Computed values

compound; case; theory; remark; result
hydroxylated m-ZrO2(-111) with 4.5 × 10¹⁴ bridging OH/cm²; "reaction MoCl5 → MoCl4* + Cl* at a full inhibitor layer of butylphosphonic acid (bound by BuPO3H2 + OH* → PC4H10O3* + H2O; 4.5 per nm²), less one molecule per cell,, A = 1.33 nm² per cell"; rev-vdW-DF2//r2SCAN+rVV10; "not checked against measurements; an unconfirmed saddle; the reference layer relaxed to a lower form"; "TS energy relative to separated reactants 1.10 eV; reaction barrier from the adsorbed state 1.73 eV; ΔE_TS, inhibited minus uninhibited surface, each at its best site 3.58 eV"
W(110) (clean surface); "reaction Hf(OiPr)4 → C12H27HfO4* + H* (by C-H scission; Hf(OiPr)4 = tetraisopropoxohafnium) at a full inhibitor layer of aniline (bound by aniline → C6H6N* + ½ H2; 2.0 per nm²), A = 1.48 nm² per cell"; optB88-vdW//r2SCAN+rVV10; not checked against measurements; "TS energy relative to separated reactants -0.41 eV; reaction barrier from the adsorbed state 1.61 eV; ΔE_TS, inhibited minus uninhibited surface, each at its best site 2.46 eV"
bare C54-TiSi2(001); "reaction HfCl4 → HfCl3* + Cl* at a full inhibitor layer of butanethiol (bound by BuSH → C4H9S* + H*; 5.1 per nm²), 1.57 nm² cell"; r2SCAN+rVV10; "not checked against measurements; an unconfirmed saddle; the inhibitors move aside, over an unknown barrier; the slab has a lower form"; "TS energy relative to separated reactants 1.80 eV; reaction barrier from the adsorbed state 2.19 eV; ΔE_TS, inhibited minus uninhibited surface, each at its best site 5.19 eV"
O-covered TiN(111) (1 ML O in the sites the next N layer would occupy), 1/3 of the O carrying H; reaction O-H* + MoOF4 → O-MoOF3* + HF, A = 0.93 nm² per cell; r2SCAN+rVV10; this method missed its lab check on barriers; TS energy relative to separated reactants -1.35 eV
a-Si3N4 surface bearing 4.3 NH2 groups and 4.3 NH groups per nm²; "reaction N-H* + Ru(EtCp)2 → N-Ru(EtCp)* + EtCpH (Ru(EtCp)2 = bis(ethylcyclopentadienyl)ruthenium) at a full inhibitor layer of CF3COOH (bound by CF3COOH + NH2* → C2O2F3* + NH3; 3.4 per nm²), A = 1.16 nm² per cell"; ωB97M-V//r2SCAN+rVV10; "not checked against measurements; its edge-sharing tetrahedra may be unusually reactive; one patch of a glass that a learned potential made; the slab has a lower form"; "TS energy relative to separated reactants 3.50 eV; reaction barrier from the adsorbed state 4.33 eV; ΔE_TS, inhibited minus uninhibited surface, each at its best site 1.51 eV; adsorbed-product state energy with respect to the isolated reactants 2.20 eV; ΔE, separated reactants → separated products 2.96 eV"
bare Ru(0001); "reaction Ti(NMe2)4 → Ti(NMe2)3* + NMe2* (Ti(NMe2)4 = tetrakis(dimethylamido)titanium) at a full inhibitor layer of butanethiol (bound by BuSH → C4H9S* + ½ H2; 5.7 per nm²), less one molecule per cell,, 1.57 nm² cell"; r2SCAN+rVV10; "not checked against measurements; from a constrained structure, not a true saddle"; "TS energy relative to separated reactants 4.51 eV; reaction barrier from the adsorbed state 5.14 eV; ΔE_TS, inhibited minus uninhibited surface, each at its best site 7.50 eV"
amorphous SiC:H with a hydrogen content of 42 at.% (simulation cell Si40C44H60); reaction Si-CH3 + H2 → Si-H + CH4 of one molecule with one Si-CH3 bond, at a representative 1.86 Å Si–C bond, with the attacked Si coordinated by 4 C, and the leaving C by 3 H and 1 Si at 107°, 113° and 114° to that bond; rev-vdW-DF2 on r2SCAN+rVV10 geometries; "barely checked against measurements; the glass is a bond-switching model; other bonds change too; probably about 0.2 eV too low, to judge by coupled cluster on molecules"; "E_TS (vs. free gas + empty glass) 2.85 eV; E_act with respect to the molecule's most favorable state next to the bond 2.87 eV"
amorphous SiO2 with 4.1 OH per nm²; "reaction O-[C3H9Si]* + Ir(acac)3 → O-Ir(acac)2* + [C3H9Si]acac (Ir(acac)3 = tris(acetylacetonato)iridium) at a full inhibitor layer of (dimethylamino)trimethylsilane (bound by SiMe3(NMe2) + H* → SiC3H9* + C2H7N; 2.8 per nm²), less one molecule per cell,, 1.45 nm² cell"; rev-vdW-DF2//r2SCAN+rVV10; "not checked against measurements; a higher saddle may lie on the way; one patch of a glass that a learned potential made; the slab has a lower form"; "TS energy relative to separated reactants 2.61 eV; reaction barrier from the adsorbed state 3.30 eV"
phosphosilicate glass (P/Si molar ratio 0.125, simulated as Si32P4O74); reaction P-O + HCl → P-Cl + H-O of one molecule with one P-O bond, lowest value found among bonds of this type; PBE0-D3(BJ) on r2SCAN+rVV10 geometries; "barely checked against measurements; the glass is a bond-switching model; probably about 0.2 eV too low, to judge by coupled cluster on molecules; a higher saddle may lie on the way"; E_TS (vs. free gas + empty glass) 1.30 eV
Cu(111) (clean surface); "reaction HfCp(NMe2)3 → Hf(C5H5)(NMe2)2* + NMe2* (HfCp(NMe2)3 = (cyclopentadienyl)tris(dimethylamido)hafnium) at a full inhibitor layer of benzotriazole (bound by benzotriazole → C6H4N3* + ½ H2; 4.7 per nm²), A = 1.48 nm² per cell"; rev-vdW-DF2//r2SCAN+rVV10; "not checked against measurements; a surface atom is drawn up, over an unknown barrier; from a constrained structure, not a true saddle"; "TS energy relative to separated reactants 3.03 eV; reaction barrier from the adsorbed state 3.59 eV; ΔE_TS, inhibited minus uninhibited surface, each at its best site 3.23 eV"
a-HfO2 (6.7 OH/nm²); "reaction O-H* + HfI4 → O-HfI3* + HI at a full inhibitor layer of acetylacetone (enol) (bound by Hacac + OH* → C5H7O2* + H2O; 3.3 per nm²), less one molecule per cell,, A = 1.19 nm² per cell"; rev-vdW-DF2//r2SCAN+rVV10; "not checked against measurements; an unconfirmed saddle; one patch of a glass that a learned potential made"; "TS energy relative to separated reactants 0.18 eV; reaction barrier from the adsorbed state 1.13 eV; ΔE_TS, inhibited minus uninhibited surface, each at its best site 1.90 eV"
amorphous silicon oxyfluoride (SiOF) whose F atomic fraction is 7% (represented by Si36F8O68); reaction Si-F + NH3 → Si-NH2 + HF of one molecule with one Si-F bond, for one representative 1.58 Å bond, attacked Si with Si–F 1.58 Å and Si–O 1.60, 1.62 and 1.62 Å, leaving F bonded to 1 Si; r2SCAN+rVV10; "barely checked against measurements; the glass is a bond-switching model; probably about 0.2 eV too low, to judge by coupled cluster on molecules"; "E_TS (vs. free gas + empty glass) 0.86 eV; E_act with respect to the molecule's most favorable state next to the bond 1.31 eV"
a-Al2O3 (7.2 OH/nm²); "reaction O-H* + MoCl5 → O-MoCl4* + HCl at a full inhibitor layer of acetylacetone (enol) (bound by Hacac + OH* → C5H7O2* + H2O; 3.6 per nm²), less one molecule per cell,, A = 1.11 nm² per cell"; r2SCAN+rVV10; "not checked against measurements; one patch of a glass that a learned potential made; the slab has a lower form; the top may be a constrained point on the way into the layer"; "TS energy relative to separated reactants -0.35 eV; ΔE_TS, inhibited minus uninhibited surface, each at its best site 0.96 eV"
Cl-covered Ge(111); reaction SiH2(g) + Cl* → SiH2Cl* (insertion in a surface bond) at a surface Ge atom, 1.25 nm² cell; HSE06-D3(BJ)//r2SCAN+rVV10; "not checked against measurements; a barrierless path may exist; a structure isn't fully relaxed; other bonds change too; the products lie above the transition state; the saddle covers only part of the step"; transition state energy with respect to the isolated reactants -2.09 eV
AlOF (amorphous); ligand transfer F* + AlCl(CH3)2 → CH3* + AlFCl(CH3), which hands CH3 to a top Al atom (originally bonded to 4 F and 2 O), surface area of 1.39 nm² per cell; RPBE//r2SCAN+rVV10; "r2SCAN+rVV10 missed its lab check on barriers; a higher saddle may lie on the way; a lower path may exist; one site of one small amorphous model; the barrier may be largely the molecule's release from another site; the starting site has a lower form"; "TS energy relative to separated reactants 1.97 eV; E_TS − E_products(ads) 2.28 eV; overall activation energy with desorption included, taken as the largest climb from any state to a later one 3.06 eV"
Mo(110) (clean surface); "reaction [C5H4N]* + Mo(NtBu)2(NMe2)2 → NMe2* + [C5H4N]Mo(NtBu)2(NMe2)* (Mo(NtBu)2(NMe2)2 = bis(tert-butylimido)bis(dimethylamido)molybdenum) at a full inhibitor layer of pyridine (bound by pyridine → C5H4N* + ½ H2; 4.6 per nm²), less one molecule per cell,, A = 1.54 nm² per cell"; r2SCAN+rVV10; "not checked against measurements; from a constrained structure, not a true saddle"; TS energy relative to separated reactants 0.93 eV